First-principles data

formula; symmetry; case; theory; remark; surface energy [J/m²]
CaPt2Be2 (001) surface; I4/mmm; -; r2SCAN meta-GGA; -; 1.23
BaAg4Cd (11-21) surface; P-6m2; -; r2SCAN meta-GGA; -; 0.67
ZnSnN2 (001) surface; P-4m2; -; r2SCAN meta-GGA; may be polar; 1.44
NbZn2Ga (111) surface; P42/mmc; -; r2SCAN meta-GGA; -; 1.96
CsTmCoS3 (011) surface; Cmcm; -; r²SCAN+rVV10; -; 0.64
LaAlN2 (010) surface; Pna21; -; r2SCAN meta-GGA; -; 1.16
MnCo3 (20-21) surface; P63/mmc; -; r2SCAN meta-GGA; -; 1.01
Ta5W2Mo2B2 (111) surface; Cmmm; -; r2SCAN meta-GGA; -; 3.18
ordered Ga0.75Al0.25N (10-10) surface; P63mc; -; r2SCAN meta-GGA; -; 1.89
NaInSb4 (120) surface; F222; -; r²SCAN+rVV10; may be polar; 0.49
ordered Ba0.5Sr0.5VO3 (10-12) surface; P63/mmc; -; r2SCAN meta-GGA; -; 0.93
V3C2H; R-3m; (0001) surface; GGA-PBEsol; -; 2.16
Mg2SnGeN4; Pmn21; (010) surface; r2SCAN meta-GGA; -; 1.36
TmSiO (01-12) surface; R-3m; -; r2SCAN meta-GGA; -; 1.21
NaSn4As3 (10-11) surface; R-3m; -; r2SCAN meta-GGA; -; 0.33
Fe4Pd3Au (112) surface; I4/mmm; -; r2SCAN meta-GGA; -; 1.87
Pd2P2O7 (100) surface; C2/c; -; r2SCAN meta-GGA; may be polar; 1.41
ordered RbGa0.5Al0.5Sn2 (013) surface; P21; -; r2SCAN meta-GGA; may be polar; 0.43
BaSr3In6Ga2Ge15; R3; (11-20) surface; r2SCAN meta-GGA; perhaps lowered by a distortion; 0.70
Tl2Sb2O(PO4)2 (110) surface; Cm; -; r2SCAN meta-GGA; -; 0.10
KAuH3 (111) surface; Cmmm; -; r²SCAN+rVV10; -; 0.19
CoNiBe2 (100) surface; P4/mmm; no spin; r2SCAN meta-GGA; -; 2.99
Cu2Mg2CdTe4 (10-14) surface; P-3m1; -; r²SCAN+rVV10; -; 0.39
BeInAlSiAs4 (102) surface; I-4; -; r²SCAN+rVV10; -; 0.95
ordered Hf0.3Ti0.7O2 (510) surface; P2/c; -; r2SCAN meta-GGA; -; 1.30
TlV3O8; P21/m; (11-1) surface; r2SCAN meta-GGA; -; 0.46
MoN2H2; P63/mmc; (0001) surface; r²SCAN+rVV10; -; 0.25
Ba2NbO4; I4/mmm; (001) surface; r2SCAN meta-GGA; -; 0.49
Cu3In2GaSe6 (111) surface; C2; -; r2SCAN meta-GGA; -; 0.44
BaAg4Zn (10-10) surface; P-6m2; -; r2SCAN meta-GGA; -; 0.72
Fe3PdN (100) surface; Pm-3m; -; r2SCAN meta-GGA; -; 1.79
Ba2PtIn2BiAs2 (0001) surface; P3m1; -; r²SCAN+rVV10; -; 0.82